[r2SCAN meta-GGA] Ti2GaN(11-20) surface (R3m, rhombohedral), 5.9 Å thick: surface energy σ = 2.2 J/m²
[MS1] Ta2MoS5Se (Cm, monoclinic), atomically thin sheet, 1 ML: density of states within about 0.2 eV of the Fermi energy = 0.589 states/eV per atom